DFT results

r2SCAN meta-GGA predicts that orthorhombic Ag3Sr3Zn8 (Immm) has an absorption cross section per particle volume (C_abs/V) for a small sphere immersed in water, 400 to 700 nm of 20 μm²/μm³ and an absorption cross section per particle volume (C_abs/V) for a small sphere immersed in water, 700 to 1350 nm of 3.3 μm²/μm³.
r2SCAN meta-GGA gives tetragonal GaSnZr4 (P4/mcc) an absorption cross section per particle volume (C_abs/V) for a small sphere immersed in water, 400 to 700 nm of 16 μm²/μm³ and an absorption cross section per particle volume (C_abs/V) for a small sphere immersed in water, 700 to 1350 nm of 6.3 μm²/μm³.
r2SCAN meta-GGA predicts that Sc2CuAu (Fm-3m) has an absorption cross section per particle volume (C_abs/V) for a small sphere immersed in water, 400 to 700 nm of 26 μm²/μm³ and an absorption cross section per particle volume (C_abs/V) for a small sphere immersed in water, 700 to 1350 nm of 9.5 μm²/μm³.
r2SCAN meta-GGA gives orthorhombic AlGa2Y (Cmcm) an absorption cross section per particle volume (C_abs/V) for a small sphere immersed in water, 400 to 700 nm of 9.5 μm²/μm³ and an absorption cross section per particle volume (C_abs/V) for a small sphere immersed in water, 700 to 1350 nm of 3.3 μm²/μm³.
r2SCAN meta-GGA predicts that orthorhombic Au5Ba6Bi (Immm) has an absorption cross section per particle volume (C_abs/V) for a small sphere immersed in water, 400 to 700 nm of 29 μm²/μm³ and an absorption cross section per particle volume (C_abs/V) for a small sphere immersed in water, 700 to 1350 nm of 9.7 μm²/μm³.
r2SCAN meta-GGA predicts that orthorhombic N5Sc4Ta (Immm) has an absorption cross section per particle volume (C_abs/V) for a small sphere immersed in water, 400 to 700 nm of 25 μm²/μm³ and an absorption cross section per particle volume (C_abs/V) for a small sphere immersed in water, 700 to 1350 nm of 12 μm²/μm³.
r2SCAN meta-GGA predicts that tetragonal RhZr8 (I4/mmm) has an absorption cross section per particle volume (C_abs/V) for a small sphere immersed in water, 400 to 700 nm of 17 μm²/μm³ and an absorption cross section per particle volume (C_abs/V) for a small sphere immersed in water, 700 to 1350 nm of 4.0 μm²/μm³.
r2SCAN meta-GGA gives tetragonal Au2BiMg3 (P4/mmm) an absorption cross section per particle volume (C_abs/V) for a small sphere immersed in water, 400 to 700 nm of 12 μm²/μm³ and an absorption cross section per particle volume (C_abs/V) for a small sphere immersed in water, 700 to 1350 nm of 1.8 μm²/μm³.